DFT results

TaN [P-62m], (10-10) surface, 16.5 Å film; DFT-LDA; average DOS within approximately ±0.2 eV of the Fermi level 0.234 states/eV per atom